Calculated properties

Q: What does rev-vdW-DF2 give for an ordered monolayer of the carboxylic acid C12H24O2 (R-COOH → RCOO* + ½ H2, R = undecyl) on bare Co(0001) substrate (molecules packed at 3.81 per nm², 1 to a cell) (remark: not checked against measurements; uncertain by about 0.2 μB)?
A: The coating-induced spin moment change of the ferromagnetic slab is -0.1 μB per molecule.